Calculated properties

According to HSE, the (010) Nb2 Ta1 surface in Cmmm, orthorhombic (20.8 Å thick film) (remark: doubtful: it includes the strain energy of another functional's geometry) has a surface energy per unit area of 2.49 J m-2.